DFT results

## cadmium mercury sulfide (CdHgS$_{2}$) [Cm, monoclinic], point defect $\mathrm{V_{S}}^{0}$ (next to 1 Cd and 3 Hg), 32-atom supercell at -2.4% equibiaxial strain parallel to (10-10), pure elements as reservoirs
rev-vdW-DF2 results
remark: doubtful: it includes the strain energy of another functional's geometry
formation enthalpy: 0.81 eV

## Sc2BiFeO6 [R3], neutral Bi-on-Sc antisite (site 1 of 2), 40-atom cell, from the pure elements
SCAN results
remark: doubtful: it includes the strain energy of another functional's geometry
formation enthalpy: 7.37 eV